G0W0@ωB97X-D3(BJ)//ωB97X-D3(BJ) gives gaseous ZnEt2(thf) (name: diethyl(tetrahydrofuran)zinc) (remark: not checked against measurements) a binding energy of occupied level 20 counted down from the HOMO, degenerate levels counted once of 19.2 eV, a binding energy of occupied level 21 counted down from the HOMO, degenerate levels counted once of 19.4 eV, a binding energy of occupied level 22 counted down from the HOMO, degenerate levels counted once of 20.1 eV, a binding energy of occupied level 23 counted down from the HOMO, degenerate levels counted once of 20.4 eV, a binding energy of occupied level 24 counted down from the HOMO, degenerate levels counted once of 23.2 eV and a binding energy of occupied level 25 counted down from the HOMO, degenerate levels counted once of 24.2 eV.